DFT results

Within PBE, monoclinic Cd3TeSSe in No. 8 is found to have a hole mass (harmonic mean over directions) of 0.180 m_e, a shear modulus (Hill average) of 14.56 GPa, a Young's modulus (Hill average) of 39.26 GPa, a highest zone-centre vibration of the computed cell of 247.6 cm⁻¹, an energy of mixing from Cd3S2Se and Cd3Te2Se in the Cm structure of 11.70 meV/atom and a Poisson's ratio (Hill average) of 0.348.
A (110)-oriented surface of orthorhombic TiSnS4 in No. 74 (slab thickness = 10.2 Å) was studied in HSE06, where its calculated smallest direct gap equals 1.694 eV.
Zr substituting for Ta in TaSnSe4 in P-3m1 (1 in 4) was studied in LDA (remark: doubtful: it includes the strain energy of another functional's geometry), where its substitution energy equals -2.2 eV.
Within LDA, a (100)-oriented surface of tetragonal Pb3STe2 in No. 139 (slab thickness = 8.9 Å) is found to have an ionization potential of 4.8 eV.
A (010)-oriented surface of orthorhombic HfPdSi in No. 62 (slab thickness = 7.7 Å) was studied in PBEsol, where its work function equals 4.4 eV.
A (10-10)-oriented surface of hexagonal diamond elemental silicon (H-capped slab of thickness 10.0 Å) was studied in BLYP (remark: doubtful: it includes the strain energy of another functional's geometry), where its surface energy relative to the bulk and H2 molecules equals 0.015 J/m².
P_Te (10-fold site) in triclinic K5Te3 in No. 2 (1 out of 12) was studied in r2SCAN (remark: doubtful: it includes the strain energy of another functional's geometry), where its substitution energy equals 2.9 eV.
Within MACE-MPA-0 (machine-learned potential), SiC2O6 in C222 is found to have an energy of formation of -1.5 eV per atom.